Simulation summary

face-centered cubic nickel, neutral vacancy (V_Ni), 27-atom cell
functional: PBEsol
average outward displacement of the defect's nearest neighbors: -0.027 Å
largest atomic shift in the host crystal: 0.027 Å

Mo2SeTe3 [P3m1], neutral Mo vacancy (next to 3 Se and 3 Te), 24-atom cell
functional: rev-vdW-DF2
average outward displacement of the defect's nearest neighbors: -0.037 Å
largest atomic shift in the host crystal: 0.110 Å

rhombohedral SiC3 [R3m, no. 160], neutral C monovacancy (V_C) (next to 3 C and 1 Si), under -0.75% of biaxial strain in the (0001) plane ({111} on the underlying cubic axes), 28-atom cell
functional: PBEsol
average outward displacement of the defect's nearest neighbors: 0.099 Å
largest atomic shift in the host crystal: 0.377 Å

SC16 GaAs [Pa-3], neutral As vacancy, 32-atom cell
functional: PBEsol
average outward displacement of the defect's nearest neighbors: -0.352 Å
largest atomic shift in the host crystal: 0.950 Å

rhombohedral TiSiC2 [R3m, no. 160], neutral Si antisite on the C site (Si_C) (next to 1 Si and 3 Ti), under -1% of biaxial strain in the (0001) plane (on the ordered crystal's own axes), 64-atom cell
functional: PBEsol
average outward displacement of the defect's nearest neighbors: 0.356 Å
largest atomic shift in the host crystal: 0.397 Å

monoclinic ordered ZnGe0.5Si0.5N2 [Pc, no. 7], neutral Si monovacancy (V_Si), 32-atom cell
functional: PBEsol
average outward displacement of the defect's nearest neighbors: 0.219 Å
largest atomic shift in the host crystal: 0.279 Å

monoclinic ordered Ga0.4Al0.6P0.8As0.2 [Cm, no. 8], neutral P antisite on the Al site (P_Al) (site 2 of 3), 30-atom cell
functional: PBEsol
average outward displacement of the defect's nearest neighbors: 0.036 Å
largest atomic shift in the host crystal: 0.096 Å

hexagonal MoVS4 [P-6m2, no. 187], neutral Mo antisite on the vanadium site (Mo_V), 24-atom cell
functional: PBE+D3(BJ)
average outward displacement of the defect's nearest neighbors: 0.038 Å
largest atomic shift in the host crystal: 0.039 Å

orthorhombic Na4SeSO8 [F222, no. 22], neutral Na monovacancy (V_Na) (site 2 of 2), 28-atom cell
functional: r2SCAN
average outward displacement of the defect's nearest neighbors: 0.100 Å
largest atomic shift in the host crystal: 0.202 Å

orthorhombic In5GaAs6 [Amm2, no. 38], neutral In monovacancy (V_In) (next to 6 As), 24-atom cell
functional: PBEsol
average outward displacement of the defect's nearest neighbors: -0.038 Å
largest atomic shift in the host crystal: 1.028 Å

monoclinic Cu2H [C2/m, no. 12], neutral Cu monovacancy (V_Cu), 36-atom cell
functional: r2SCAN
average outward displacement of the defect's nearest neighbors: 0.037 Å
largest atomic shift in the host crystal: 0.221 Å

In2Ga5P7 [Imm2], neutral In vacancy, 28-atom cell
functional: r2SCAN
average outward displacement of the defect's nearest neighbors: -0.207 Å
largest atomic shift in the host crystal: 0.301 Å

trigonal TaNbCN [P3m1, no. 156], neutral C antisite on the N site (C_N), 36-atom cell
functional: PBE
average outward displacement of the defect's nearest neighbors: -0.003 Å
largest atomic shift in the host crystal: 0.013 Å

GeSi3O8 [P2/m], neutral Si vacancy (site 1 of 2), 48-atom cell
functional: PBEsol
average outward displacement of the defect's nearest neighbors: 0.126 Å
largest atomic shift in the host crystal: 0.185 Å

tetragonal VNbO4 [P-421m, no. 113], neutral Nb monovacancy (v_Nb), 24-atom cell
functional: PBEsol
average outward displacement of the defect's nearest neighbors: 0.136 Å
largest atomic shift in the host crystal: 0.324 Å

Pb4SSe3 [P4/mmm], neutral Se-on-S antisite, 32-atom cell
functional: r2SCAN
average outward displacement of the defect's nearest neighbors: 0.049 Å
largest atomic shift in the host crystal: 0.061 Å

zincblende magnesium telluride, neutral Te monovacancy (V_Te), 32-atom cell
functional: LDA
average outward displacement of the defect's nearest neighbors: -0.408 Å
largest atomic shift in the host crystal: 0.408 Å

Ti2HfCN2 [P-3m1], neutral C vacancy, 24-atom cell
functional: r2SCAN
average outward displacement of the defect's nearest neighbors: 0.099 Å
largest atomic shift in the host crystal: 0.100 Å

rhombohedral magnesium metasilicate [R3c, no. 161], neutral Si antisite on the Mg site (Si_Mg), 40-atom cell
functional: r2SCAN
average outward displacement of the defect's nearest neighbors: 0.056 Å
largest atomic shift in the host crystal: 0.210 Å

trigonal TaWS2Se2 [P3m1, no. 156], neutral Se monovacancy (V_Se) (next to 3 Ta), 24-atom cell
functional: r2SCAN+rVV10
average outward displacement of the defect's nearest neighbors: 0.167 Å
largest atomic shift in the host crystal: 0.396 Å

Cd4SSeTe2 [P3m1], neutral Se vacancy, 32-atom cell
functional: PBE
average outward displacement of the defect's nearest neighbors: -0.056 Å
largest atomic shift in the host crystal: 0.952 Å

rhombohedral ordered Ga0.5Al1.5O3 [R3, no. 146], neutral Al monovacancy (V_Al) (site 1 of 3), 40-atom cell
functional: PBEsol
average outward displacement of the defect's nearest neighbors: 0.155 Å
largest atomic shift in the host crystal: 0.178 Å

orthorhombic NaCdSb [Pnma, no. 62], neutral Na monovacancy (V_Na), 24-atom cell
functional: r2SCAN
average outward displacement of the defect's nearest neighbors: -0.032 Å
largest atomic shift in the host crystal: 0.104 Å

tetragonal iron trigallide [P42/mnm, no. 136], neutral Fe monovacancy (V_Fe), 32-atom cell
functional: PBE
average outward displacement of the defect's nearest neighbors: -0.048 Å
largest atomic shift in the host crystal: 0.079 Å

monoclinic ordered Zr0.5Ti0.5Si0.5Ge0.5 [Pm, no. 6], neutral Ti monovacancy (V_Ti) (site 4 of 4), 32-atom cell
functional: PBEsol
average outward displacement of the defect's nearest neighbors: -0.070 Å
largest atomic shift in the host crystal: 0.150 Å

monoclinic MgPb2S2Se [C2/m, no. 12], neutral Mg monovacancy (V_Mg), 30-atom cell
functional: PBE
average outward displacement of the defect's nearest neighbors: 0.297 Å
largest atomic shift in the host crystal: 0.320 Å

trigonal KZnLaH6 [P3m1, no. 156], neutral Zn monovacancy (V_Zn), 54-atom cell
functional: PBEsol
average outward displacement of the defect's nearest neighbors: 0.207 Å
largest atomic shift in the host crystal: 0.313 Å

orthorhombic ordered Hf0.5Ti0.5O2 [Pmc21, no. 26], neutral Hf monovacancy (V_Hf), 24-atom cell
functional: r2SCAN
average outward displacement of the defect's nearest neighbors: -0.349 Å
largest atomic shift in the host crystal: 2.904 Å

triclinic ordered BiSbSe1.5Te1.5 [P-1, no. 2], neutral Te antisite on the Bi site (Te_Bi), 30-atom cell
functional: PBE+D3(BJ)
average outward displacement of the defect's nearest neighbors: -0.022 Å
largest atomic shift in the host crystal: 0.196 Å

LaGaO3 [Imma], neutral La vacancy, 30-atom cell
functional: PBEsol
average outward displacement of the defect's nearest neighbors: 0.243 Å
largest atomic shift in the host crystal: 0.261 Å

chalcopyrite CuBS2, neutral Cu monovacancy (V_Cu), 32-atom cell
functional: r2SCAN
average outward displacement of the defect's nearest neighbors: -0.077 Å
largest atomic shift in the host crystal: 0.088 Å

orthorhombic In5AlSb6 [Pmm2, no. 25], neutral In antisite on the Sb site (In_Sb) (site 3 of 4), 24-atom cell
functional: PBEsol
average outward displacement of the defect's nearest neighbors: -0.019 Å
largest atomic shift in the host crystal: 0.050 Å